Relaxed structures from a DFT study of Te on As's site at the As core of the perfect 60° dislocation in GaAs (F-43m)

They can include metastable forms and reference structures, such as a clean host or a free molecule. Learned potentials proposed many of the starting structures, and made any amorphous part.

The defect in the dipole's cell (As287Ga288Te, net moment 1 μB), relaxed in r2SCAN:
576
Lattice="18.9511 -19.7375 -0.8986 22.6495 19.7375 0.508 0 0 16.0337" pbc="T T T"
As 24.826 -0.432 -0.236
As 23.024 -3.71 0.009
Ga 18.371 -2.894 0.007
Ga 25.329 -2.868 0.006
Ga 23.187 -6.173 0.139
As 20.64 -16.862 0.215
Ga 23.014 -16.023 0.212
As 23.185 -13.558 0.236
Ga 25.547 -12.762 0.248
As 25.605 -10.274 0.225
Ga 20.928 -9.458 0.224
As 20.88 -6.997 0.166
As 27.96 -6.921 0.197
As 16.151 -3.806 0.161
As 30.344 -3.437 0.179
Ga 16.12 -16.04 0.272
As 16.275 -13.585 0.333
Ga 18.578 -12.748 0.269
As 18.626 -10.293 0.272
Ga 27.952 -9.438 0.259
Ga 16.286 -6.244 0.25
Ga 30.303 -5.988 0.27
Ga 14.068 -9.491 0.395
As 14.014 -7.067 0.402
Ga 11.648 -3.042 0.425
As 11.107 -0.676 0.411
As 11.784 -10.294 0.522
Ga 32.882 -2.739 0.494
Ga 9.471 -6.378 0.635
As 7.159 -7.053 0.736
As 40.429 -0.438 0.669
As 33.514 -0.319 0.73
Ga 35.92 0.44 0.687
As 9.47 -3.994 0.76
As 36.462 2.865 0.84
Ga 5.167 -2.857 0.889
Ga 32.135 3.964 1.013
Ga 34.442 7.036 0.968
As 5.702 -0.439 1.086
Ga 8.119 0.338 1.088
Ga 1.194 0.441 1.059
As 8.814 2.747 1.133
As 32.128 6.355 1.068
As 29.897 3.113 1.159
Ga 11.346 3.465 1.241
As 11.311 6.008 1.232
Ga 29.813 10.276 1.173
Ga 13.65 6.924 1.318
Ga 27.561 7.077 1.25
As 13.658 9.443 1.268
As 27.52 9.496 1.266
Ga 16.003 10.27 1.346
Ga 25.331 13.588 1.349
Ga 25.45 3.742 1.41
As 18.407 6.151 1.403
As 25.314 6.187 1.355
Ga 20.714 6.982 1.403
As 20.671 9.442 1.377
Ga 22.975 10.28 1.355
As 23.029 12.736 1.385
As 16.066 12.757 1.353
Ga 18.426 13.555 1.399
As 25.503 16.04 1.429
As 16.258 2.84 1.453
As 23.213 2.86 1.501
Ga 18.564 3.688 1.485
As 18.626 16.018 1.461
Ga 20.998 16.862 1.474
As 14.458 -0.543 1.553
As 21.38 -0.443 1.749
Ga 16.683 0.4 1.677
Ga 23.634 0.422 1.73
As 28.275 -0.357 1.771
As 19.538 -3.722 2.036
Ga 21.813 -2.884 1.988
Ga 30.277 0.893 2.045
As 26.609 -3.654 2.053
Ga 14.931 -2.937 2.097
Ga 28.957 -2.766 2.115
Ga 19.531 -16.026 2.226
Ga 22.034 -12.734 2.241
As 22.093 -10.27 2.229
Ga 24.422 -9.451 2.22
As 24.392 -6.977 2.158
Ga 19.709 -6.179 2.164
Ga 26.719 -6.131 2.176
As 17.198 -16.886 2.263
As 19.707 -13.568 2.266
As 29.117 -10.312 2.281
Ga 17.489 -9.481 2.288
As 17.436 -7.038 2.251
As 31.479 -6.886 2.304
Ga 15.178 -12.736 2.352
As 15.199 -10.3 2.385
Ga 12.873 -6.275 2.425
As 12.751 -3.859 2.413
Ga 10.638 -9.524 2.549
Ga 33.858 -6.121 2.452
As 34.022 -3.64 2.505
As 10.614 -7.123 2.612
Ga 36.456 -2.865 2.572
As 36.979 -0.435 2.682
Ga 39.354 0.417 2.682
Ga 6.074 -6.206 2.764
Ga 8.462 -3.091 2.808
Ga 32.571 0.721 2.776
As 6.162 -3.774 2.866
Ga 35.459 3.781 2.866
As 33.169 3.079 2.985
As 35.537 6.205 2.95
As 9.043 -0.721 3.121
As 2.275 -0.415 3.055
Ga 4.65 0.44 3.09
As 5.2 2.867 3.108
Ga 7.643 3.627 3.133
Ga 30.994 7.114 3.096
Ga 28.764 3.908 3.179
As 7.755 6.117 3.155
As 28.715 6.316 3.238
Ga 10.133 6.9 3.216
As 30.964 9.517 3.155
As 12.666 2.717 3.276
As 14.879 6.125 3.346
Ga 12.488 10.325 3.251
Ga 26.395 10.308 3.287
As 26.427 12.744 3.337
Ga 13.136 0.252 3.41
As 26.599 2.914 3.421
Ga 14.988 3.643 3.411
As 21.885 6.16 3.412
Ga 17.208 6.968 3.394
Ga 24.164 7.007 3.363
As 17.182 9.443 3.359
As 24.115 9.456 3.352
Ga 19.512 10.263 3.382
As 19.576 12.728 3.401
Ga 21.904 13.564 3.4
As 19.771 2.858 3.515
Ga 22.046 3.705 3.49
As 22.103 16.022 3.467
Ga 24.436 16.89 3.451
As 17.918 -0.447 3.714
Ga 20.175 0.414 3.707
Ga 27.05 0.497 3.725
As 24.826 -0.431 3.778
As 23.025 -3.709 4.02
Ga 18.346 -2.882 4.012
Ga 25.331 -2.868 4.017
Ga 23.188 -6.173 4.148
As 16.11 -3.761 4.109
As 20.642 -16.862 4.22
Ga 23.016 -16.023 4.214
As 23.185 -13.558 4.242
As 25.606 -10.271 4.232
Ga 20.93 -9.456 4.233
As 20.881 -6.995 4.176
As 27.959 -6.911 4.204
Ga 16.273 -6.204 4.243
As 30.345 -3.434 4.188
Ga 16.12 -16.039 4.28
As 16.275 -13.585 4.341
Ga 25.545 -12.76 4.252
Ga 18.579 -12.75 4.28
As 18.628 -10.296 4.285
Ga 27.948 -9.423 4.262
Ga 30.304 -5.985 4.278
Ga 14.069 -9.484 4.404
As 14.015 -7.059 4.413
Ga 11.648 -3.013 4.434
As 11.143 -0.639 4.402
As 11.785 -10.29 4.529
Ga 32.882 -2.739 4.503
Ga 9.476 -6.365 4.645
As 7.165 -7.045 4.744
As 40.433 -0.438 4.676
As 33.513 -0.319 4.739
Ga 35.919 0.44 4.696
As 9.477 -3.978 4.771
As 36.462 2.865 4.849
Ga 5.176 -2.852 4.898
Ga 32.136 3.966 5.021
Ga 34.442 7.039 4.976
As 5.717 -0.436 5.098
Ga 8.14 0.35 5.104
Ga 1.2 0.44 5.064
As 8.817 2.759 5.142
As 32.13 6.357 5.076
As 29.898 3.115 5.168
Ga 11.35 3.471 5.239
As 11.31 6.018 5.238
Ga 29.816 10.282 5.181
Ga 13.648 6.935 5.323
Ga 27.562 7.08 5.26
As 13.659 9.451 5.276
As 27.523 9.5 5.275
Ga 25.451 3.742 5.42
As 18.409 6.154 5.411
As 25.315 6.189 5.364
Ga 20.716 6.983 5.411
As 20.673 9.444 5.386
Ga 16.005 10.274 5.354
Ga 22.977 10.282 5.364
As 23.032 12.738 5.395
As 16.068 12.76 5.362
Ga 18.427 13.557 5.407
Ga 25.335 13.591 5.358
As 25.511 16.042 5.439
As 14.481 -0.556 5.474
As 16.257 2.837 5.456
As 23.214 2.861 5.51
Ga 18.56 3.691 5.492
As 18.627 16.02 5.469
Ga 20.999 16.863 5.481
Ga 16.697 0.393 5.663
Ga 23.622 0.421 5.739
As 21.363 -0.441 5.757
As 28.279 -0.357 5.779
As 19.526 -3.717 6.037
Ga 21.803 -2.881 5.993
As 26.611 -3.654 6.063
Ga 14.943 -2.933 6.094
Ga 28.958 -2.766 6.125
Ga 30.279 0.895 6.055
Ga 19.533 -16.028 6.234
Ga 22.036 -12.735 6.248
As 22.095 -10.27 6.237
Ga 24.424 -9.452 6.228
As 17.427 -7.019 6.245
As 24.394 -6.977 6.166
Ga 19.704 -6.174 6.171
Ga 26.72 -6.132 6.188
As 17.2 -16.886 6.27
As 19.71 -13.571 6.274
As 29.112 -10.292 6.282
Ga 17.485 -9.467 6.291
As 31.48 -6.883 6.314
Ga 15.179 -12.735 6.359
As 15.2 -10.299 6.391
Ga 12.872 -6.262 6.434
As 12.753 -3.842 6.422
Ga 33.858 -6.121 6.461
As 34.023 -3.639 6.514
Ga 10.64 -9.522 6.557
As 10.617 -7.12 6.619
Ga 36.456 -2.865 6.58
As 36.979 -0.435 6.689
Ga 39.355 0.417 6.688
Ga 6.084 -6.195 6.773
Ga 8.487 -3.068 6.822
Ga 32.573 0.722 6.786
As 6.181 -3.758 6.877
Ga 35.46 3.783 6.874
As 33.169 3.081 6.993
As 35.538 6.207 6.958
As 2.276 -0.415 7.063
Ga 4.65 0.442 7.095
As 5.195 2.869 7.114
Ga 7.632 3.631 7.136
Ga 30.995 7.116 7.104
As 9.069 -0.683 7.162
Ga 28.765 3.909 7.187
As 7.751 6.122 7.16
As 28.716 6.317 7.247
Ga 10.119 6.932 7.203
As 30.967 9.519 7.162
Ga 13.234 0.281 7.33
As 12.661 2.736 7.276
Ga 12.489 10.328 7.26
Ga 26.398 10.313 7.295
As 26.435 12.751 7.345
As 26.601 2.914 7.429
Ga 14.983 3.656 7.402
As 14.879 6.135 7.351
As 21.884 6.16 7.421
Ga 17.21 6.971 7.4
Ga 24.164 7.009 7.372
As 17.183 9.445 7.367
As 24.117 9.459 7.361
Ga 19.512 10.264 7.39
As 19.575 12.728 7.409
Ga 21.903 13.564 7.408
As 19.767 2.857 7.522
Ga 22.044 3.704 7.499
As 22.102 16.022 7.474
Ga 24.435 16.89 7.457
As 17.888 -0.446 7.734
Ga 20.155 0.411 7.719
Ga 27.051 0.497 7.731
As 24.827 -0.432 7.781
As 23.022 -3.71 8.024
Ga 18.345 -2.88 8.02
Ga 25.328 -2.869 8.024
As 16.111 -3.759 8.116
As 20.641 -16.863 8.23
Ga 23.015 -16.023 8.223
As 25.606 -10.272 8.242
Ga 20.93 -9.456 8.239
As 20.88 -6.995 8.18
As 27.96 -6.917 8.217
Ga 16.275 -6.203 8.25
Ga 23.187 -6.173 8.155
As 30.345 -3.435 8.197
Ga 16.122 -16.04 8.288
As 16.276 -13.585 8.348
As 23.186 -13.558 8.252
Ga 25.547 -12.759 8.261
Ga 18.579 -12.749 8.285
As 18.628 -10.294 8.286
Ga 27.95 -9.432 8.279
Ga 30.304 -5.986 8.289
As 11.267 -0.635 8.349
Ga 14.07 -9.486 8.41
As 14.017 -7.061 8.416
As 11.786 -10.291 8.537
Ga 11.666 -3.044 8.47
Ga 32.882 -2.739 8.512
Ga 9.481 -6.363 8.651
As 40.431 -0.439 8.683
As 33.514 -0.319 8.747
Ga 35.92 0.44 8.704
As 7.169 -7.043 8.753
As 9.478 -3.974 8.787
Ga 5.176 -2.851 8.904
As 36.463 2.865 8.857
Ga 32.136 3.966 9.029
Ga 34.443 7.039 8.984
As 5.718 -0.431 9.103
Ga 1.197 0.44 9.07
Ga 8.133 0.357 9.137
As 8.802 2.771 9.147
As 32.13 6.357 9.084
As 29.898 3.114 9.176
Ga 11.307 3.562 9.201
As 11.292 6.07 9.221
Ga 29.818 10.284 9.189
Ga 13.648 6.932 9.331
Ga 27.563 7.081 9.267
As 13.658 9.449 9.286
As 27.525 9.501 9.283
Ga 25.451 3.743 9.427
As 18.404 6.151 9.42
As 25.316 6.189 9.372
Ga 20.713 6.982 9.42
As 20.67 9.442 9.394
Ga 16.004 10.272 9.363
Ga 22.975 10.281 9.372
As 23.031 12.738 9.402
As 16.067 12.758 9.37
Ga 18.426 13.555 9.416
Ga 25.334 13.591 9.365
As 25.51 16.044 9.445
As 14.438 -0.548 9.486
As 16.251 2.845 9.451
As 23.214 2.86 9.518
Ga 18.562 3.689 9.502
As 18.626 16.018 9.477
Ga 20.998 16.862 9.488
Ga 16.66 0.415 9.683
Ga 23.627 0.421 9.742
As 21.372 -0.445 9.754
As 28.277 -0.357 9.787
As 19.529 -3.722 10.041
Ga 21.806 -2.885 9.999
As 26.61 -3.655 10.071
Ga 14.931 -2.932 10.093
Ga 28.957 -2.766 10.133
Ga 30.278 0.894 10.062
Ga 19.533 -16.026 10.242
As 22.094 -10.27 10.245
Ga 24.423 -9.452 10.238
As 17.432 -7.031 10.245
As 24.392 -6.977 10.175
Ga 19.707 -6.179 10.177
Ga 26.719 -6.133 10.197
As 17.199 -16.886 10.279
As 19.708 -13.569 10.282
Ga 22.036 -12.735 10.257
As 29.116 -10.312 10.302
Ga 17.487 -9.477 10.295
As 31.479 -6.888 10.323
Ga 15.179 -12.738 10.366
As 15.201 -10.302 10.397
Ga 12.879 -6.287 10.445
As 12.766 -3.869 10.444
Ga 33.857 -6.123 10.47
As 34.022 -3.641 10.522
Ga 10.639 -9.525 10.564
As 10.617 -7.124 10.627
Ga 36.456 -2.865 10.588
As 36.979 -0.435 10.698
Ga 12.51 0.308 10.677
Ga 39.355 0.417 10.696
Ga 6.069 -6.216 10.781
Ga 8.444 -3.116 10.837
Ga 32.572 0.721 10.793
As 6.146 -3.785 10.887
Ga 35.46 3.781 10.881
As 33.169 3.079 11.001
As 35.538 6.205 10.965
As 2.27 -0.416 11.068
Ga 4.642 0.442 11.1
As 5.193 2.868 11.124
Ga 7.629 3.637 11.149
Ga 30.995 7.114 11.112
As 8.989 -0.749 11.164
As 12.561 2.747 11.188
Ga 28.764 3.908 11.195
As 7.751 6.122 11.174
Ga 10.128 6.902 11.239
As 30.965 9.517 11.171
As 28.715 6.316 11.255
Ga 12.487 10.322 11.271
Ga 26.392 10.304 11.303
As 26.6 2.913 11.437
Ga 14.953 3.587 11.4
As 14.855 6.086 11.362
As 21.883 6.156 11.428
Ga 17.191 6.946 11.409
Ga 24.162 7.004 11.38
As 17.172 9.427 11.376
As 24.112 9.453 11.368
Ga 19.504 10.254 11.398
As 19.571 12.72 11.417
As 26.422 12.739 11.354
Ga 21.899 13.56 11.416
As 19.768 2.852 11.53
Ga 22.044 3.701 11.506
As 22.099 16.018 11.482
Ga 24.432 16.888 11.464
As 17.914 -0.46 11.714
Ga 20.176 0.406 11.714
Ga 27.049 0.496 11.74
As 24.824 -0.432 11.79
As 23.023 -3.711 12.032
Ga 18.353 -2.898 12.029
Ga 25.329 -2.869 12.032
As 16.121 -3.786 12.11
As 20.641 -16.862 12.238
Ga 23.015 -16.023 12.235
Ga 20.929 -9.458 12.248
As 20.879 -6.997 12.189
As 27.96 -6.919 12.225
Ga 16.282 -6.227 12.249
Ga 23.186 -6.174 12.164
As 30.345 -3.437 12.205
Ga 16.121 -16.04 12.297
As 23.185 -13.558 12.261
Ga 25.545 -12.761 12.275
Ga 18.578 -12.748 12.294
As 18.626 -10.293 12.296
As 25.605 -10.273 12.252
Ga 27.951 -9.434 12.288
Ga 30.303 -5.988 12.297
As 16.275 -13.585 12.357
Ga 14.071 -9.496 12.419
As 14.02 -7.074 12.429
Ga 11.651 -3.008 12.444
As 11.123 -0.618 12.378
As 11.785 -10.295 12.544
Ga 32.882 -2.739 12.52
Ga 9.479 -6.372 12.661
As 40.431 -0.439 12.691
Ga 35.92 0.44 12.713
As 7.165 -7.048 12.76
As 9.482 -3.985 12.794
As 33.514 -0.319 12.756
Ga 5.16 -2.862 12.917
As 36.463 2.865 12.865
Ga 32.135 3.964 13.037
Ga 34.442 7.035 12.991
As 5.679 -0.44 13.117
Ga 8.078 0.339 13.125
Ga 1.196 0.44 13.078
As 32.129 6.355 13.092
As 8.78 2.74 13.159
As 29.898 3.113 13.184
Ga 11.301 3.417 13.237
Ga 29.815 10.28 13.198
As 11.305 5.981 13.253
Ga 13.64 6.911 13.342
Ga 27.562 7.078 13.276
As 13.654 9.434 13.293
As 27.523 9.498 13.291
Ga 25.451 3.741 13.436
As 18.401 6.146 13.427
As 25.314 6.187 13.38
Ga 20.711 6.977 13.427
As 20.668 9.438 13.402
Ga 15.999 10.264 13.371
Ga 22.972 10.277 13.38
As 23.026 12.734 13.411
As 16.065 12.752 13.378
Ga 18.424 13.552 13.424
Ga 25.328 13.586 13.374
Te 14.415 -0.618 13.487
As 16.245 2.819 13.472
As 23.213 2.859 13.526
Ga 18.555 3.685 13.505
As 18.625 16.016 13.485
As 25.497 16.038 13.455
Ga 20.997 16.861 13.497
Ga 16.815 0.408 13.712
As 21.367 -0.444 13.768
As 28.277 -0.358 13.794
Ga 23.625 0.42 13.752
Ga 21.81 -2.883 14.009
As 19.535 -3.727 14.052
As 26.61 -3.655 14.079
Ga 28.957 -2.767 14.14
Ga 30.278 0.893 14.07
Ga 24.422 -9.452 14.246
As 24.392 -6.978 14.183
Ga 19.707 -6.184 14.188
Ga 26.719 -6.134 14.205
Ga 14.998 -3.123 14.173
As 17.199 -16.886 14.288
Ga 19.532 -16.027 14.251
As 19.708 -13.569 14.291
Ga 22.035 -12.736 14.267
As 22.093 -10.271 14.254
As 29.118 -10.322 14.306
Ga 17.486 -9.474 14.307
As 17.429 -7.028 14.262
As 31.479 -6.891 14.33
Ga 15.179 -12.739 14.377
As 15.2 -10.304 14.409
Ga 12.862 -6.293 14.448
As 12.748 -3.878 14.43
Ga 33.856 -6.125 14.477
As 34.022 -3.642 14.53
Ga 10.636 -9.536 14.573
As 10.607 -7.138 14.637
Ga 36.456 -2.866 14.597
As 36.98 -0.436 14.706
Ga 39.356 0.417 14.705
Ga 6.072 -6.212 14.789
Ga 8.453 -3.099 14.836
Ga 32.572 0.721 14.802
As 6.154 -3.78 14.893
Ga 35.459 3.782 14.89
As 33.169 3.08 15.01
As 35.537 6.206 14.975
As 9.027 -0.729 15.137
As 2.262 -0.416 15.081
Ga 4.63 0.441 15.121
As 5.191 2.865 15.137
Ga 30.992 7.109 15.121
Ga 7.631 3.626 15.168
Ga 28.764 3.905 15.203
As 7.752 6.114 15.182
Ga 10.133 6.886 15.239
As 30.961 9.511 15.179
As 12.66 2.718 15.297
As 28.713 6.313 15.263
Ga 12.487 10.317 15.277
Ga 26.393 10.305 15.311
As 26.599 2.912 15.446
Ga 14.991 3.633 15.439
As 14.876 6.115 15.369
As 21.882 6.158 15.436
Ga 17.205 6.962 15.42
Ga 24.162 7.005 15.388
As 17.179 9.438 15.384
As 24.112 9.454 15.376
Ga 19.509 10.26 15.407
As 19.572 12.725 15.425
As 26.424 12.741 15.361
Ga 21.9 13.561 15.425
As 19.767 2.854 15.538
Ga 22.044 3.703 15.514
As 22.097 16.019 15.492
Ga 24.428 16.888 15.476
Ga 13.103 0.277 15.566
Ga 20.187 0.412 15.742
Ga 27.05 0.495 15.747
As 17.929 -0.455 15.775
